TiCoAl2 (R3m, no. 160), (11-20) facet, t_film = 5.7 Å by DFT (PBEsol) => electronic DOS in a window of about ±0.2 eV centered on the Fermi energy 0.957 states/eV per atom
Nb3Cr (Fm-3m) by DFT-LDA => electronic DOS in a window of about ±0.2 eV centered on the Fermi energy 1.277 states/eV per atom, Fermi velocity averaged over the Fermi surface 4.805 10⁵ m/s
Nb2WCrC2 (P4mm, no. 99), (110) facet, t_film = 11.1 Å by BLYP => electronic DOS in a window of about ±0.2 eV centered on the Fermi energy 0.663 states/eV per atom
Mn3Ni (I4/mmm, no. 139), (100) facet, t_film = 3.5 Å by DFT (PBEsol) (remark: doubtful) => electronic DOS in a window of about ±0.2 eV centered on the Fermi energy 0.777 states/eV per atom, spin polarisation in the vicinity of the Fermi level -44.47 %
V2MoFe (Fm-3m, no. 225), (110) facet, t_film = 4.1 Å by DFT-LDA => electronic DOS in a window of about ±0.2 eV centered on the Fermi energy 1.358 states/eV per atom
TaV3Te8 (R-3m), sheet, 1 layer by TM => electronic DOS in a window of about ±0.2 eV centered on the Fermi energy 0.595 states/eV per atom, spin polarisation in the vicinity of the Fermi level 46.48 %, highest spin moment of any atom 1.390 μB
MgCuS2 (P3m1, no. 156), (11-20) facet, t_film = 3.8 Å by MGGAC => electronic DOS in a window of about ±0.2 eV centered on the Fermi energy 0.660 states/eV per atom
Si4C3Sn (R3m, no. 160) by SOGGA => electronic DOS in a window of about ±0.2 eV centered on the Fermi energy 0.124 states/eV per atom
AgCuSb (P4/nmm, no. 129) by HISS => electronic DOS in a window of about ±0.2 eV centered on the Fermi energy 0.272 states/eV per atom
Au5Cu4, (001) slab, ~7 Å thick, outermost Au replaced by Ag by DFT-LDA => electronic DOS in a window of about ±0.2 eV centered on the Fermi energy 0.251 states/eV per atom
LaPdAuAg (R3m), (11-20) surface, 6.9 Å film by DFT (PBEsol) => electronic DOS in a window of about ±0.2 eV centered on the Fermi energy 0.494 states/eV per atom
MnHgTe2 (R-3m, no. 166) by HSE06 hybrid DFT => electronic DOS in a window of about ±0.2 eV centered on the Fermi energy 0.287 states/eV per atom, spin polarisation in the vicinity of the Fermi level 46.57 %, highest spin moment of any atom 4.017 μB